Calculated properties

| compound | symmetry | case | functional | volume [Å³ per atom] |
|---|---|---|---|---|
| orthorhombic Fe3Ni2 | #69 | +0.5% biaxial strain in the (001) plane | MACE-MPA-0 (machine-learned potential) | 11.7 |